HSE gives Sc2BAlN4 in P3m1 a computed minimum direct band gap of 3.756 eV. GGA-PBEsol gives RbC in Immm a computed minimum direct band gap of 3.239 eV. r²SCAN gives LiMgHgP in F-43m a computed minimum direct band gap of 0.429 eV. HSE predicts that PtSnS2Se in C2/m has a computed minimum direct band gap of 1.724 eV and a hole effective mass (harmonic mean over directions) of 0.830 m₀. HISS gives LiAgGa2S4 in I-42m (+2.4% biaxial strain in the (001) plane, other dimensions held) a computed minimum direct band gap of 2.936 eV, an energy relative to the unstrained structure of 10.29 meV per atom and a mean in-plane normal stress in the tension-positive convention of 3.193 GPa. Experiment gives GaSb (F-43m) a band gap of 0.7 eV (ZnS type, 298 K). HISS predicts that zinc-blende GaSb in F-43m has a computed minimum direct band gap of 1.071 eV. HLE16 predicts that CaCu2SiSe4 in I-42m (same cell size and shape as CaCu2SiS4) has a computed minimum direct band gap of 2.600 eV. N12-SX gives NaAgSe in P63/mmc a computed minimum direct band gap of 0.578 eV. In experiments on unstrained MgTiO3 (R-3), the band gap is 3.7 eV (298 K). DD-r2SCANH predicts that lithium niobate-type MgTiO3 (under uniaxial strain of +1% in the [11-20] direction) has a computed minimum direct band gap of 6.022 eV. vdW-DF2 predicts that ZnSiN2 in R3m (at p = 5 GPa) has a computed minimum direct band gap of 1.317 eV. HSE predicts that HfSnO4 in Cmmm has a computed minimum direct band gap of 4.118 eV. HISS gives LiK2BiF6 in R-3 a computed minimum direct band gap of 7.010 eV. HSE gives PbTi2SnO6 in Amm2 a computed minimum direct band gap of 2.476 eV. WC predicts that CsYIn2Br6 in R3 has a computed minimum direct band gap of 2.916 eV. HSE gives NaK3S2 in P-4m2 a computed minimum direct band gap of 3.328 eV. GW (G0W0@r2SCAN) gives GaAl4Sb3As2 in R3m a computed minimum direct band gap of 0.910 eV.